DFT results

clean Si(001)-2×1, strained by +1.5% in its plane, reaction SiH4(g) → SiH3* + H* (dissociative adsorption) at the two atoms of one dimer (bare Si and bare Si), 2.44 nm² cell | transition-state theory on HSE06-D3(BJ)//r2SCAN+rVV10 (remark: r2SCAN+rVV10 missed its lab check on barriers) | log10 of the rate constant in s⁻¹ from the adsorbed state at 800 °C: 11.0 | log10 of the rate constant in s⁻¹ from the adsorbed state at 1000 °C: 11.2
NiAl(110) with 1.1 Cl per nm² on its terrace, etch step *AlCl + *Cl → AlCl2(g) (the Al is an adatom, and takes Cl from the terrace), 0.92 nm² cell | transition-state theory on r2SCAN+rVV10 (remark: not checked against measurements; a higher saddle may lie on the way; the products lie above the transition state) | base-10 logarithm of the rate constant over the barrier, in s⁻¹, at 25 °C: 10.4 | base-10 logarithm of the rate constant over the barrier, in s⁻¹, at 250 °C: 11.3 | base-10 logarithm of the rate constant over the barrier, in s⁻¹, at 600 °C: 11.8
clean Ge(001)-2×1, reaction SiH2Cl2(g) → SiHCl2* + H* (dissociative adsorption; SiHCl2 goes to the P atom and H to the Ge atom) at the two atoms of one dimer (bare Ge and bare P), 2.56 nm² cell | transition-state theory on HSE06-D3(BJ)//r2SCAN+rVV10 (remark: r2SCAN+rVV10 missed its lab check on barriers) | log10 of the rate constant in s⁻¹ from the adsorbed state at 300 °C: 8.0 | log10 of the rate constant in s⁻¹ from the adsorbed state at 400 °C: 8.5 | log10 of the rate constant in s⁻¹ from the adsorbed state at 500 °C: 8.9
β-Si$_3$N$_4$(0001) surface with 6.0 NH$_2$/nm² and 6.0 NH/nm², reaction N-H* + Hf(NEt2)4 → N-Hf(NEt2)3* + HNEt2 (first ligand exchange), 1.50 nm² cell | transition-state theory on r2SCAN+rVV10 (remark: this method missed its lab check on barriers) | log10 of the rate constant in s⁻¹ from the adsorbed state at 100 °C: -2.0 | log10 of the rate constant in s⁻¹ from the adsorbed state at 200 °C: 1.1 | log10 of the rate constant in s⁻¹ from the adsorbed state at 300 °C: 3.1 | log10 of the rate constant in s⁻¹ from the adsorbed state at 400 °C: 4.5
GaN(0001) with H background coverage around the reaction site, reaction NH2* + H* → NH3(g) (recombinative desorption) at two neighbouring top atoms (B-NH2 and Ga-H), H on three top atoms in four, 1.05 nm² cell | transition-state theory on r2SCAN+rVV10 (remark: this method missed its lab check on barriers; the products lie above the transition state; the reference surface relaxed to a lower form) | log k (base 10, s⁻¹), 700 °C: 5.7 | log k (base 10, s⁻¹), 900 °C: 6.9 | log k (base 10, s⁻¹), 1100 °C: 7.8
hydroxylated rutile SnO$_2$ (110) surface with terminal and bridging OH densities of 4.7 and 4.7 nm⁻² respectively, reaction OH* + MeSO3H → O3SMe* + H2O (surface group's replacement), 1.29 nm² cell | transition-state theory on rev-vdW-DF2//r2SCAN+rVV10 (remark: not checked against measurements; sensitive to the slab's thickness) | log₁₀ of the first-order rate constant for crossing the barrier from an intermediate, in s⁻¹, at 300 °C: 7.2 | log₁₀ of the first-order rate constant for crossing the barrier from an intermediate, in s⁻¹, at 400 °C: 8.0
bare Rh(111) facet, reaction OMe* + H* → MeOH (ligand's removal by adsorbed hydrogen; following MeOH → OMe* + H*), 0.99 nm² cell | transition-state theory on rev-vdW-DF2//r2SCAN+rVV10 (remark: not checked against measurements; its electronic state is in doubt; r2SCAN+rVV10's magnetism here may be an artefact) | log k (base 10, s⁻¹), 100 °C: 1.4 | log k (base 10, s⁻¹), 200 °C: 3.9 | log k (base 10, s⁻¹), 300 °C: 5.6 | log k (base 10, s⁻¹), 400 °C: 6.8
otherwise adsorbate-free Al$_{0.5}$Ga$_{0.5}$N(10$\bar{1}$0) surface, reaction H* + H* → H2(g) (recombinative desorption) at two bonded surface atoms (Ga-H and N-H), 1.27 nm² cell | transition-state theory on r2SCAN+rVV10 (remark: this method missed its lab check on barriers; one random arrangement of the alloy) | log k (base 10, s⁻¹), 700 °C: 1.3 | log k (base 10, s⁻¹), 900 °C: 3.4 | log k (base 10, s⁻¹), 1100 °C: 4.9
amorphous SiO2 with 4.1 OH per nm², reaction O-H* + O-AlMe(OiPr)* → (O)2Al(OiPr)* + CH4 (later ligand exchange; following O-H* + AlMe2(OiPr) → O-AlMe(OiPr)* + CH4; the grafted Al is bonded to one O and one OH of the surface), 1.45 nm² cell | transition-state theory on r2SCAN+rVV10 (remark: this method missed its lab check on barriers; a higher saddle may lie on the way; one patch of a glass that a learned potential made) | log k (base 10, s⁻¹), 100 °C: 1.4 | log k (base 10, s⁻¹), 200 °C: 3.7 | log k (base 10, s⁻¹), 300 °C: 5.2 | log k (base 10, s⁻¹), 400 °C: 6.3
amorphous InGaZnO$_4$ with 6.9 OH groups per square nanometer, reaction O-Zr(NMe2)3* + H2O → O-Zr(NMe2)2(OH)* + HNMe2 (co-reactant's ligand exchange; following O-H* + Zr(NMe2)4 → O-Zr(NMe2)3* + HNMe2; the grafted Zr is bonded to one O and one OH of the surface), 1.16 nm² cell | transition-state theory on HSE06-D3(BJ)//r2SCAN+rVV10 (remark: r2SCAN+rVV10 missed its lab check on barriers; a higher saddle may lie on the way; a lower path may exist; one patch of a glass that a learned potential made) | log10 of the rate constant in s⁻¹ from the adsorbed state at 400 °C: 7.4
otherwise clean AlN(11-20), reaction NH2* → NH* + H* (decomposition of an adsorbed fragment; the group's H moves to a surface N atom that is three or more bonds from its site, and its N atom bonds to a surface Al atom that is two bonds from its site) at two bonded surface atoms (Al-NH2 and N-H), 1.07 nm² cell | transition-state theory on RPBE//r2SCAN+rVV10 (remark: r2SCAN+rVV10 missed its lab check on barriers) | log10 of the first-order rate constant for barrier crossing in 1/s at 1100 °C: 6.4 | log10 of the first-order rate constant for barrier crossing in 1/s at 1350 °C: 7.3 | log10 of the first-order rate constant for barrier crossing in 1/s at 1600 °C: 8.0
clean Si(001)-2×1, reaction SiH3CH3(g) → SiH2CH3* + H* (dissociative adsorption; SiH2CH3 goes to the Ge atom and H to the Si atom) at the two atoms of one dimer (bare Si and bare Ge), 2.36 nm² cell | transition-state theory on rev-vdW-DF2//r2SCAN+rVV10 (remark: r2SCAN+rVV10 missed its lab check on barriers) | log10 of the rate constant in s⁻¹ from the adsorbed state at 800 °C: 10.1 | log10 of the rate constant in s⁻¹ from the adsorbed state at 1000 °C: 10.5